Calculated properties

Within r2SCAN+rVV10, molybdenum (211) surface, bare before adsorption, with 2.1 × 10¹⁴ S atoms/cm² adsorbed (0.97 nm² surface cell) (remark: from a provisional projection; r2SCAN+rVV10's magnetism here may be an artefact) is found to have an avg. ICOHP (Mo–Mo back bonds, intact), before modification, surface Mo binding 1 added S of -2.32 eV and an avg. ICOHP (Mo–Mo back bonds, intact), after modification, surface Mo bound to 1 added S of -2.21 eV.